## perovskite CaTiO₃ supercell of 8 formula units with 2 Ca replaced by Nd and another 1 Ca removed, lowest arrangement found, stress-free, space group Pmm2, pseudocubic axes a ≤ b ≤ c, single domain at 0 K and fixed strain
PBEsol results
remark: the same calculation in r2SCAN+rVV10 missed its lab check; the perovskite cell's tilts and polarity may come from its cation order; a very soft mode makes the permittivity uncertain along one axis; the cell is polar, so this may be a frozen ferroelectric's response; r2SCAN+rVV10 overestimates undoped CaTiO3's permittivity
mean static relative permittivity: 119
static dielectric tensor component εaa: 207
b-axis static dielectric constant: 107
zero-frequency relative permittivity for E ∥ c: 44.1

## perovskite KTaO₃:Na (2 Na_K per 8 f.u.), one quasi-random cell, stress-free, space group P4/mmm, pseudocubic axes a ≤ b ≤ c, single domain at 0 K and fixed strain
PBEsol results
remark: the same calculation in r2SCAN+rVV10 missed its lab check; a very soft mode makes the permittivity uncertain along one axis; functionals disagree over twofold along one direction; the soft mode is very sensitive to the pseudopotentials
mean static relative permittivity: 399
static dielectric tensor component εaa: 371
b-axis static dielectric constant: 371
zero-frequency relative permittivity for E ∥ c: 453

## perovskite PbTiO₃:Zr (4 Zr_Ti per 8 f.u.), one quasi-random cell, stress-free, space group Cc, pseudocubic axes a ≤ b ≤ c, single domain at 0 K and fixed strain
PBEsol results
remark: the same calculation in r2SCAN+rVV10 missed its lab check; the cell is polar, so this may be a frozen ferroelectric's response
mean static relative permittivity: 98.7
static dielectric tensor component εaa: 136
b-axis static dielectric constant: 79.9
zero-frequency relative permittivity for E ∥ c: 79.9

## monoclinic (P21/c) HfO2 with Ca on 6.25% of the cation sites and W on 6.25% of the cation sites, stress-free, one quasi-random Hf28Ca2W2O64 cell
PBEsol results
εr^S (static, mean): 19.6
smallest principal value of εr^S (static): 15.9
middle principal static relative permittivity at fixed strain: 20.6
highest principal static relative permittivity at constant strain: 22.2

## polar orthorhombic (Pca21) ZrO2 with Eu on 12.5% of the cation sites and compensating vacancies on 3.12% of the O sites, stress-free, one quasi-random Zr28Eu4O62 cell
PBEsol results
remark: a more distorted form of the stress-free polar phase is lower
εr^S (static, mean): 28.2
static dielectric constant along the long a axis at fixed strain: 22.1
static dielectric constant along b at fixed strain: 28.2
κ along the polar axis c (static, fixed strain): 34.2

## polar orthorhombic Hf₀.₅Zr₀.₅O₂ whose cation sites are 6.25% Gd and 3.12% Ge, with 1.56% of the O sites vacant to compensate, stress-free, one quasi-random Zr15Hf14Gd2GeO63 cell
r²SCAN+rVV10 results
εr^S (static, mean): 24.6
static dielectric constant along the long a axis at fixed strain: 20.7
static dielectric constant along b at fixed strain: 25.8
κ along the polar axis c (static, fixed strain): 27.2

## monoclinic (P21/c) HfO2 with S on 1.56% of the anion sites, stress-free, Hf32O63S cell
HSE06 results
εr^S (static, mean): 17.6
smallest principal value of εr^S (static): 14.8
middle principal static relative permittivity at fixed strain: 18.1
highest principal static relative permittivity at constant strain: 19.9

## Si/Ce co-doped tetragonal HfO₂ (P42/nmc) with 3.12% Si and 3.12% Ce on the cation sites, stress-free, one quasi-random Hf30SiCeO64 cell
LDA results
remark: the same calculation in r2SCAN+rVV10 missed its lab check; the tetragonal cell is distorted, and is tetragonal only on average
εr^S (static, mean): 29.5
smallest principal value of εr^S (static): 19.7
middle principal static relative permittivity at fixed strain: 30.6
highest principal static relative permittivity at constant strain: 38.2

## monoclinic HfO₂, space group P21/c, with Sc on 9.38% and V on 9.38% of cation sites, stress-free, one quasi-random Hf26Sc3V3O64 cell
r²SCAN results
εr^S (static, mean): 21.7
smallest principal value of εr^S (static): 16.3
middle principal static relative permittivity at fixed strain: 23.0
highest principal static relative permittivity at constant strain: 25.8

## polar orthorhombic (Pca21) Hf0.5Zr0.5O2 with Ho on 18.8% of the cation sites and compensating vacancies on 4.69% of the O sites, stress-free, one quasi-random Hf13Zr13Ho6O61 cell
r²SCAN+rVV10 results
remark: the polar phase is strongly distorted; a more distorted form of the stress-free polar phase is lower
εr^S (static, mean): 26.9
static dielectric constant along the long a axis at fixed strain: 22.4
static dielectric constant along b at fixed strain: 24.9
κ along the polar axis c (static, fixed strain): 33.3

## t-ZrO₂:Y (P42/nmc) with 12.5% Y on the cation sublattice and 3.12% charge-compensating V_O on the O sublattice, clamped to the polar phase's (001) plane at 0% biaxial strain, in its own lowest orientation, one quasi-random Zr28Y4O62 cell
r²SCAN results
remark: the same calculation in r2SCAN+rVV10 missed its lab check; the tetragonal cell is distorted, and is tetragonal only on average; linear only in small fields
εr^S (static, mean): 39.3
zero-frequency out-of-plane permittivity, strain-clamped, with in-plane fourfold axis: 48.1
smallest principal value of εr^S (static): 24.0
middle principal static relative permittivity at fixed strain: 45.5
highest principal static relative permittivity at constant strain: 48.2

## tetragonal (P42/nmc) Hf0.5Zr0.5O2 with Si on 6.25% of the cation sites and Ce on 6.25% of the cation sites, stress-free, one quasi-random Hf14Zr14Si2Ce2O64 cell
LDA results
remark: the same calculation in r2SCAN+rVV10 missed its lab check; the tetragonal cell is distorted, and is tetragonal only on average; the cell is held, and may deform if free; linear only in small fields; functionals disagree widely; the atoms moved further after the cell was relaxed, which leaves some stress
εr^S (static, mean): 53.3
smallest principal value of εr^S (static): 20.8
middle principal static relative permittivity at fixed strain: 46.5
highest principal static relative permittivity at constant strain: 92.6

## perovskite BaTiO₃:La,Ga (2 La_Ba + 2 Ga_Ti per 8 f.u.), one quasi-random cell, stress-free, space group Cm, pseudocubic axes a ≤ b ≤ c, single domain at 0 K and fixed strain
PBEsol results
remark: the same calculation in r2SCAN+rVV10 missed its lab check; the cell is polar, so this may be a frozen ferroelectric's response
mean static relative permittivity: 133
static dielectric tensor component εaa: 264
b-axis static dielectric constant: 67.6
zero-frequency relative permittivity for E ∥ c: 67.6

## perovskite polymorph of GdScO₃, (110) film at +2% biaxial strain, space group Pnma, pseudocubic axes a ≤ b, single domain at 0 K and fixed strain
PBEsol results
remark: not checked against measurements
mean static relative permittivity: 25.4
static out-of-plane permittivity: 24.7
static dielectric tensor component εaa: 23.3
b-axis static dielectric constant: 23.3
zero-frequency relative permittivity for E ∥ c: 29.7

## polar orthorhombic (Pca21) Hf0.5Zr0.5O2 with N on 3.12% of the anion sites and compensating vacancies on 1.56% of the O sites, (111) film at 0% biaxial strain, one quasi-random Hf16Zr16O61N2 cell
PBEsol results
remark: not checked against measurements
εr^S (static, mean): 24.1
clamped out-of-plane dielectric constant of the film (static): 24.0
mean optical dielectric constant: 5.41
static dielectric constant along the long a axis at fixed strain: 21.4
static dielectric constant along b at fixed strain: 25.8
κ along the polar axis c (static, fixed strain): 25.1

## Pca2₁ Hf₀.₅Zr₀.₅O₂ with Sc on 9.38% and V on 9.38% of the cation sites, stress-free, one quasi-random Hf13Zr13Sc3V3O64 cell
r²SCAN results
εr^S (static, mean): 30.1
static dielectric constant along the long a axis at fixed strain: 26.5
static dielectric constant along b at fixed strain: 31.4
κ along the polar axis c (static, fixed strain): 32.4

## a (110) superlattice of perovskite BaTiO3 and BaZrO3, 2 and 2 cation planes in turn, stress-free, space group Pma2, pseudocubic axes a ≤ b, single domain at 0 K and fixed strain
PBEsol results
remark: the same calculation in r2SCAN+rVV10 missed its lab check; the cell is polar, so this may be a frozen ferroelectric's response
mean static relative permittivity: 77.0
static dielectric constant perpendicular to the layers: 89.8
static dielectric tensor component εaa: 99.1
b-axis static dielectric constant: 99.1
zero-frequency relative permittivity for E ∥ c: 32.8

## Lu/F co-substituted anatase TiO₂ with 1 Lu on the Ti sublattice and 1 F on the O sublattice per 16 f.u., lowest arrangement found, stress-free, space group Pm, the ideal anatase cell's axes a ≤ b, single domain at 0 K and fixed strain
PBEsol results
remark: the same calculation in r2SCAN+rVV10 missed its lab check; functionals disagree on whether it's polar; the cell is polar, so this may be a frozen ferroelectric's response
mean static relative permittivity: 55.6
static dielectric tensor component εaa: 55.2
b-axis static dielectric constant: 83.9
zero-frequency relative permittivity for E ∥ c: 27.7

## Ti-alloyed polar Pca2₁ Hf₀.₅Zr₀.₅O₂ with Ti on 12.5% of cation sites, (001) film at -2% biaxial strain, one quasi-random Hf14Zr14Ti4O64 cell
PBEsol results
remark: not checked against measurements
εr^S (static, mean): 25.8
clamped out-of-plane dielectric constant of the film (static): 27.0
mean optical dielectric constant: 5.64
static dielectric constant along the long a axis at fixed strain: 23.0
static dielectric constant along b at fixed strain: 27.5
κ along the polar axis c (static, fixed strain): 27.0

## tetragonal-phase HfO₂ (P42/nmc) with substitutional nitrogen on 3.12% of the anion sublattice and 1.56% of oxygen sites left empty as compensating vacancies, clamped to the polar phase's (001) plane at 0% biaxial strain, in its own lowest orientation, Hf32O61N2 cell
PBEsol results
remark: the same calculation in r2SCAN+rVV10 missed its lab check; the tetragonal cell is distorted, and is tetragonal only on average
εr^S (static, mean): 29.4
zero-frequency out-of-plane permittivity, strain-clamped, with in-plane fourfold axis: 30.9
smallest principal value of εr^S (static): 21.2
middle principal static relative permittivity at fixed strain: 30.3
highest principal static relative permittivity at constant strain: 36.7

## Hf₀.₅Zr₀.₅O₂:Al,Cl (P21/c monoclinic) with 6.25% cation-site Al and 3.12% anion-site Cl, stress-free, one quasi-random Hf15Zr15Al2O62Cl2 cell
LDA results
εr^S (static, mean): 18.4
smallest principal value of εr^S (static): 15.4
middle principal static relative permittivity at fixed strain: 19.2
highest principal static relative permittivity at constant strain: 20.5

## monoclinic ZrO₂:Al (P21/c), 12.5% cation-site substitution, compensating V_O on 3.12% of the O sites, dopants clustered on neighbouring sites, stress-free, Zr28Al4O62 cell
PBEsol results
εr^S (static, mean): 19.4
smallest principal value of εr^S (static): 16.8
middle principal static relative permittivity at fixed strain: 19.2
highest principal static relative permittivity at constant strain: 22.0

## HfO₂:Y,F (P21/c monoclinic) with 3.12% cation-site Y and 1.56% anion-site F, stress-free, one quasi-random Hf31YO63F cell
LDA results
εr^S (static, mean): 17.3
smallest principal value of εr^S (static): 14.2
middle principal static relative permittivity at fixed strain: 18.0
highest principal static relative permittivity at constant strain: 19.7

## perovskite CaTiO3 with 1 Zn for Ti and 2 Ta for Ti in 8 formula units, lowest arrangement found, stress-free, space group P1, pseudocubic axes a ≤ b ≤ c, single domain at 0 K and fixed strain
r²SCAN+rVV10 with PBEsol's Born charges and ε∞ results
remark: this method missed its lab check; the cell is polar, so this may be a frozen ferroelectric's response; r2SCAN+rVV10 overestimates undoped CaTiO3's permittivity
mean static relative permittivity: 123
static dielectric tensor component εaa: 139
b-axis static dielectric constant: 172
zero-frequency relative permittivity for E ∥ c: 58.5